Calculated properties

InGaAl3Sb5 in R3m; PBEsol; lowest optical phonon frequency at Γ (imaginary shown as negative): 29.52 cm^-1
Mn3Si4 in #139; HSE06; lowest optical phonon frequency at Γ (imaginary shown as negative): -128.4 cm^-1
PdMoNb in #129, +2% biaxial strain parallel to (001), zero out-of-plane strain; r²SCAN; lowest optical phonon frequency at Γ (imaginary shown as negative): 95.63 cm^-1
AgPt4La in #216; PBEsol; lowest optical phonon frequency at Γ (imaginary shown as negative): 62.18 cm^-1; electron-phonon coupling strength λ: 0.698; electron mean free path (EMFP) at 300 K: 3.668 nm